Computed values

crystal, space group, theory, result
La10In3Sn3, P-62m, DFT (r2SCAN), site moments (Sn) -0.04 μB
CrI2Cl, "C2/m, no. 12", r2SCAN+U+rVV10 shifted to the HSE06 gap, computed onset above band gap 0.45 eV; onset of direct absorption at 10 per μm 2.48 eV; direct absorption at 589 nm 0.25 per μm; efficiency of an ideal solar cell 0.5 μm thick by direct absorption 14.8 %
Rh3Sc2Si, "P63/mmc, no. 194", DFT (r2SCAN), mean Bader charge (Sc) 1.57 e; mean Bader charge (Rh) -1.19 e; mean Bader charge (Si) 0.44 e
GaPt2CaGe, "P4/nmm, no. 129", DFT (r2SCAN), absorption of a small sphere in water (400 to 700 nm) 27 μm²/μm³; absorption of a small sphere in water (700 to 1350 nm) 3.5 μm²/μm³